Simulation summary

isolated slab with 5 metal-atom layers built from bulk P42/nmc HfO2 in the (101) orientation, indexed on a 3.6 × 3.6 × 5.2 Å cell, with 1 × (O added as a peroxide) on each face per 45 Å² cell by one-shot HSE06 on r²SCAN+rVV10 orbitals and geometries (remark: not checked against measurements; the bare film is only metastable) -> energy change from the bare film (per O added as a peroxide, taking up O2, negative if favorable) -0.027 eV, change in ionisation energy from the bare film (from the bulk band edge, mean of both faces) 0.60 eV
a free-standing (101) film of 4 cation layers cut from polar orthorhombic (Pca21) ZrO2, polar axis c, with 1 × (F⁻ added on the positive face and O replaced by F on the negative face) per 37 Å² cell by one-shot HSE06 on r²SCAN+rVV10 orbitals and geometries (remark: not checked against measurements; the bare film is only metastable) -> energy change from the bare film (per pair of charges put on the faces, taking up HF and giving off H2O, negative if favorable) -3.358 eV, change in ionisation energy from the bare film (from the bulk band edge, mean of both faces) 1.17 eV